Computed values

Formula, System, Method, Remark, Result
reaction Al(C2H5)(Cp)* → Al(Cp)* + C2H5* on Al-terminated NiAl(100), -, r²SCAN+rVV10//rev-vdW-DF2, "this method puts whole depositions too far uphill; an adsorbate's ring lies on the surface, and has nearly left its metal", reaction energy at infinite separation of the adsorbed species -0.48 eV
a-BN with sp² hybridization, "reaction B-N + H2S → B-SH + H-N of one molecule with one B-N bond, scission of a representative 1.42 Å bond, with 3 N around the attacked boron and 3 B around the leaving nitrogen, whose other bonds lie 102° and 115° from it", PBE0-D3(BJ) on r²SCAN+rVV10 geometries, the same calculation in r2SCAN+rVV10 missed its lab check on reaction energies; the glass is a bond-switching model; the attacked bond doesn't fully break, E(product) − E(empty glass) − E(free molecule) 0.55 eV
the reaction NiCl2* → NiCl* + Cl* on Si-terminated NiSi2(111) precovered with 15.6 Ni per nm², 1.15 nm² cell, RPBE//rev-vdW-DF2, this method puts whole depositions too far uphill, reaction energy at infinite separation of the adsorbed species 0.32 eV
otherwise clean GaP(110), "reaction SiH3* → SiH2* + H* (decomposition of an adsorbed fragment; the group's H moves to a surface Ga atom that is two bonds from its site, and its Si atom bonds to a surface P atom that is three or more bonds from its site) at two bonded surface atoms (Ga-SiH3 and P-H), 1.25 nm² cell", HSE06-D3(BJ)//r²SCAN+rVV10, not checked against measurements, "ΔE_rxn (product minus reactant energy) -0.07 eV; reaction energy (to the product, at the best site found) -0.21 eV"
the reaction HCHO* → HCO* + H* on Mo(110) precovered with 6.2 I per nm², 1.12 nm² cell, rev-vdW-DF2, not checked against measurements, reaction energy at infinite separation of the adsorbed species -0.58 eV
SiH₂I₂* dissociation to SiHI₂* + H* on the (112) face of Si-terminated tetragonal WSi₂ carrying 4.8 CH₃ per nm², A = 1.24 nm², rev-vdW-DF2, "not checked against measurements; the surface itself rearranges; the layer rearranges into a higher form than its reference, and a lower one may exist", reaction energy at infinite separation of the adsorbed species -0.23 eV
"Ge(111), with one F on each top Ge atom", "etch step (*Ge)2GeF2 + Cl2(g) → (*Ge)GeClF2 + *GeCl (Cl2 breaking the Ge-Ge back bond; once the site has reacted with 1 F2), 1.25 nm² cell", HSE06-D3(BJ)//r²SCAN+rVV10, not checked against measurements; an adsorbed atom starts beneath the surface; other bonds change too, reaction energy from the separated reactants to the product -1.45 eV
amorphous LaAlO3, "reaction Al-O + H2S → Al-SH + H-O of one molecule with one Al-O bond, at one 1.72 Å bond picked as typical, with the attacked Al bonded to 4 O, and the leaving O to 1 Al and 2 La at angles of 127° and 127° to the bond", rev-vdW-DF2 on r²SCAN+rVV10 geometries, the same calculation in r2SCAN+rVV10 missed its lab check on reaction energies; a learned potential made the glass; other bonds change too; the search is unsure in glasses with a metal; the molecule falls apart with no barrier; the attacked bond doesn't fully break; includes a lasting rearrangement of the glass, E(product) − E(empty glass) − E(free molecule) 1.40 eV
"hydroxylated monoclinic HfO₂(1̄11) surface with terminal and bridging OH densities of 2.3 and 2.3 nm⁻², respectively", "reaction O-Hf(NMe2)3* + OH → O-Hf(NMe2)2(OH)* + NMe2 (ligand's substitution by a radical; following O-H* + Hf(NMe2)4 → O-Hf(NMe2)3* + HNMe2; the grafted Hf is bonded to two O of the surface), surface supercell of 1.31 nm²", rev-vdW-DF2//r²SCAN+rVV10, not checked against measurements, energy of the separated products relative to the separated reactants -1.94 eV
*Mo(NH₂)(PF₃)₅ → *Mo(NH₂)(PF₃)₄ + *PF₃ on β-Mo₂N(001) (Mo/N-terminated), -, r²SCAN+rVV10//rev-vdW-DF2, this method puts whole depositions too far uphill, reaction energy at infinite separation of the adsorbed species -2.94 eV
reaction Rh(Me-amd)(CO)* → Rh(Me-amd)* + CO* on Si-terminated MnP-type RhSi(011) (axes b < a < c) precovered with 15.2 Si per nm², "1.58 nm² cell, Me-amd: N,N'-dimethylacetamidinate", rev-vdW-DF2, this method puts whole depositions too far uphill; the surface itself rearranges; an adsorbed state may be short-lived, reaction energy at infinite separation of the adsorbed species 0.65 eV
surface decomposition of CH₃I* to CH₃* + I* on the Al termination of Ni₂Al₃(101̄1), -, rev-vdW-DF2, not checked against measurements, reaction energy at infinite separation of the adsorbed species -2.38 eV